Simulation summary

1. F in place of one W atom 3.1 Å below the W(100) surface, F relaxes off the site: RPBE on rescaled rev-vdW-DF2 geometries (remark: the same calculation in rev-vdW-DF2 missed its lab check on pure metals) substitution energy (F taken from gaseous HF minus ½ H2, W returned to solid W) 4.84 eV, segregation energy (from the like site 4.6 Å deep, negative if this site is favored) -0.52 eV
2. titanium disilicide (TiSi2) (Fddd), He diffusing interstitially, at the highest saddle for diffusion in three dimensions, He next to 4 Si and 2 Ti, host Si displaced off the lattice sites: r2SCAN (remark: rough, from a coarse k-mesh) relaxation volume 12.6 Å³
3. a-HfO2 with a surface OH coverage of 6.7 per nm², reaction O-H* + Hf(MeCp)2Me(OMe) → O-Hf(MeCp)2Me* + MeOH (Hf(MeCp)2Me(OMe) = methoxo(methyl)bis(methylcyclopentadienyl)hafnium) at a full inhibitor layer of bis(dimethylamino)dimethylsilane (bound by SiMe2(NMe2)2 + H* → SiC4H12N* + C2H7N; 1.7 per nm²), less one molecule per cell,, 1.19 nm² cell, gas at 10 Pa: transition-state theory on HSE06-D3(BJ)//r2SCAN+rVV10 (remark: not checked against measurements; a spectator ligand has slipped on or left its metal; one patch of a glass that a learned potential made; with estimated vibrations) log10 of the net rate per site in s⁻¹, ignoring competing reactions (150 °C) -3.0, log10 of the net rate per site in s⁻¹, ignoring competing reactions (250 °C) -0.7, log10 of the net rate per site in s⁻¹, ignoring competing reactions (350 °C) -1.0
4. aniline adsorbed on Si(111), with one Cl on each top Si atom, coverage 0.87 per nm², intact: RPBE-D3//r2SCAN+rVV10 (remark: not checked against measurements) adsorption energy (negative if bound) -0.37 eV
5. zinc-blende GaAs (F-43m), C on Ga's site, charge -1, no free-carrier scattering, 1e20 defects/cm³: PBEsol (partly with r2SCAN force constants) + T-matrix and Boltzmann transport (remark: the same calculation in r2SCAN missed its lab check on dopants that give free carriers; the defect's scattering is probably a little low; from a small supercell, whose images affect the defect strongly; the force constants are rough) mean phonon-defect scattering rate (0.5 THz) 0.078 ns⁻¹, mean phonon-defect scattering rate (1 THz) 1.6 ns⁻¹, mean phonon-defect scattering rate (1.5 THz) 13 ns⁻¹, mean phonon-defect scattering rate (2 THz) 34 ns⁻¹, mean phonon-defect scattering rate (3 THz) 50 ns⁻¹, mean phonon-defect scattering rate (4 THz) 22 ns⁻¹
6. reaction PhEt* + O* → cyclo[C(CHCH3)CHCHCHCHCH]* + OH* on Ru(10-11), PhEt: ethylbenzene: harmonic transition-state theory on RPBE//rev-vdW-DF2 log10 of the forward rate constant in s⁻¹ (200 °C, per site at unit coverages) -0.7, log10 of the forward rate constant in s⁻¹ (300 °C, per site at unit coverages) 1.7, log10 of the forward rate constant in s⁻¹ (400 °C, per site at unit coverages) 3.5, log10 of the backward rate constant in s⁻¹ (300 °C, per site at unit coverages) 2.5
7. wet-etch step in which HF in water breaks the Si-Cl bond of SiCl2(OH)-Cl, 3 further explicit waters, etchant at 1 mol/L, associative path: PBE0-D3(BJ)/SMD//B3LYP-D4 (remark: this method missed its lab check) Gibbs energy of the reactant complex relative to the separated reactants (25 °C) 10.6 kJ/mol, Gibbs energy of the first transition state relative to the separated reactants (Si-F forms and 2 H transfers, 25 °C) 48.7 kJ/mol, Gibbs energy of the intermediate relative to the separated reactants (adduct, 25 °C) 1.6 kJ/mol, Gibbs energy of the second transition state relative to the separated reactants (Si-Cl breaks, 25 °C) 5.8 kJ/mol, Gibbs energy of the product complex relative to the separated reactants (25 °C) -29.4 kJ/mol
8. SiMe3(NEt2) adsorbed on 4H-SiC(0001), with one OH on each top Si atom, coverage 1.02 per nm², intact: ωB97M-V//r2SCAN+rVV10 (remark: not checked against measurements; an idealized termination) adsorption energy (negative if bound) -0.68 eV
9. the reaction Cu(dmap)* → Cu(CH3N(CH3)CH2C(CH3)O)* + H* on Cu(111), dmap: 1-dimethylamino-2-propoxide: harmonic transition-state theory on rev-vdW-DF2 (remark: this method missed its lab check on barriers; the barrier may be too low, as DFT didn't follow the whole path) log10 of the forward rate constant in s⁻¹ (200 °C) 2.1, log10 of the forward rate constant in s⁻¹ (300 °C) 4.2, log10 of the forward rate constant in s⁻¹ (400 °C) 5.7, log10 of the backward rate constant in s⁻¹ (300 °C, per site at unit coverages) 4.6
10. isolated F⁰–Ar⁰ atom pair, lowest electronic state found, relative to the separate atoms: scalar-relativistic MP2 (remark: not checked against measurements) interaction energy (2.4 Å apart) 0.105 eV
11. a-InZnO (In:Zn = 1:1), O atom (bonded to 4 In; 3.93 Å from the defect) at an O vacancy holding one H (charge -1; as H on metal; the missing O was bonded to 3 In and 1 Zn; nearest metals In at 1.7 Å, In at 2.3 Å, In at 2.5 Å, In at 2.5 Å and Zn at 3.5 Å): r2SCAN (remark: not checked against measurements; a learned potential made the glass; it may ionize in a larger cell; metals trap two of the electrons, and in HSE06 such forms are almost never as stable as charge +1; without the cell's charged background, about 0.2 eV higher per unit of positive charge; with the core hole its sign may differ) initial-state O 1s binding-energy shift (relative to its element's mean in the defect-free film) -0.26 eV, initial-state O 1s binding-energy shift (relative to the same atom without the defect) -0.10 eV
12. InGaZnO4 (P2/m), vacancy of O next to a vacancy of Zn, Ga and Zn ordered in rows, charge +1, spin 1/2, on the O site with 2 Ga and 2 Zn at a mean 1.99 Å, about C1 symmetry, nucleus: O with 3 In at 2.21 to 2.22 Å, with the most spin: r2SCAN on HSE06 geometries (remark: in a test radical the isotropic part was over 25% off the all-electron value) isotropic ¹⁷O hyperfine coupling a -82.0 MHz, axial ¹⁷O hyperfine coupling b (A∥ = a + 2b) -92.7 MHz
13. gaseous SnOCl2⁻, doublet, anion of: dichlorooxotin: ωB97X-D3(BJ) zero-point energy 0.097 eV
14. *CH2OH → *HCHO + *H on Mo3Si(110) (Si-terminated): rev-vdW-DF2 (remark: not checked against measurements) reaction energy (each species adsorbed separately) 0.08 eV
15. AlHF* → AlH* + F* on Al/Ni-terminated NiAl(110): optB88-vdW//rev-vdW-DF2 (remark: this method puts whole depositions too far uphill) reaction energy (each species adsorbed separately) 0.72 eV
16. ZrCp(NMe2)3 adsorbed on bare α-quartz SiO2(0001), closed by siloxane bridges, coverage 0.70 per nm², intact: r2SCAN+rVV10 net Bader charge on the adsorbate 0.03 e, vacuum level shift on adsorption -0.01 eV
17. amorphous indium zinc oxide (In:Zn = 2:1 in atomic ratio) with interstitial oxygen, at a site where it rests at charge 0 as a peroxide ion, with O bonded to In at 2.17 Å, In at 2.18 Å, and O bonded to In at 2.14 Å, In at 2.26 Å, Fermi level at the conduction band minimum, against ½O2: HISS (remark: a learned potential made the glass; not checked against measurements, and a related check on crystals missed; one site in one model) formation energy (charge 0) 0.57 eV, formation energy (charge -2) -1.54 eV
18. 3C-SiC (F-43m) at a substitutional P doping level of 7.6×10²⁰/cm³ (1.56% of Si sites), periodic array of neutral dopants, at the undoped r2SCAN lattice, no spin-orbit coupling: r2SCAN (remark: not checked against measurements) Fermi level above the conduction band edge (undoped host with as many electrons in rigid bands) 0.421 eV, density of states at the Fermi level (undoped host with as many electrons in rigid bands) 2.9e+21 per eV per cm³
19. bare Rh(111), N atom (bonded to 2 C and Si, and to Rh of the surface; one of 2 alike) of intact adsorbed SiMe2(NMe2)2, coverage 1.01 per nm²: r2SCAN ΔSCF on r2SCAN+rVV10 geometries (remark: not checked against measurements) core-level N 1s binding-energy shift (relative to N bonded to 2 C and Si in gaseous SiMe2(NMe2)2, after adding the adsorbate-free surface's work function) 1.13 eV, initial-state part of the N 1s shift (relative to N bonded to 2 C and Si in gaseous SiMe2(NMe2)2, after adding the adsorbate-free surface's work function) 3.64 eV, final-state (screening) part of the N 1s shift (relative to N bonded to 2 C and Si in gaseous SiMe2(NMe2)2, after adding the adsorbate-free surface's work function) -2.51 eV
20. B2H6 adsorbed on the hydroxylated anatase TiO2 (001) surface (4.7 terminal OH nm⁻²), coverage 0.78 per nm², intact: r2SCAN+rVV10 (remark: the real surface's reconstruction is left out) shortest nonbonded distance from adsorbate H to surface H 1.89 Å, largest change in B-H bond length on adsorption 0.014 Å
21. P_W in a-WN, mean over sites: RPBE on r2SCAN geometries (remark: not checked against measurements; a learned potential made the glass; some hops don't start from their lowest state; only 2 sites gave a value; sites were chosen for an easy hop of the host's atom) binding energy to a neighbouring W vacancy (positive if they attract) -0.02 eV, activation energy of the vacancy hop relative to W's own (barrier difference less binding) -0.91 eV
22. N in place of O at the 180° domain wall on (010) in polar orthorhombic (Pca21) HfO2, with the tetragonal pattern kept and the polar layers in register, at -1% biaxial strain across the polar axis, charge -1, defect at (0.25, 0.75, 0.25) of the non-polar parent's cell, 3-fold O site, one defect per 53 Å² of wall, wall moving with oxygen staying in its cation tetrahedron: HSE06 on r2SCAN+rVV10 geometries (remark: not checked against measurements; the wall slides freely from some places; uncorrected for its images' field, which can attract the wall) highest overall climb for the wall to pass the defect (easier direction) 0.483 eV, highest overall climb for the wall to pass the defect (harder direction) 0.485 eV
23. elementary step NH3* + F* → NH2* + HF* on Co(0001): rev-vdW-DF2 (remark: this method missed its lab check) activation barrier from the separately adsorbed reactants 0.83 eV
24. a-Al2O3-coated a-InGaZnO4, In atom (bonded to 5 O at 2.16 to 2.38 Å and 1 N at 2.21 Å; bonded to the added N; 1.0 Å into the amorphous InGaZnO4 from the interface) at an O vacancy with added NH (charge 0; 1.2 Å into the amorphous InGaZnO4 from the interface) in a stack: HSE06 ΔSCF (remark: atoms' shifts narrowly missed their lab check; one small model of the interface) core-level In 3d binding-energy shift (relative to the same atom without the defect) -0.13 eV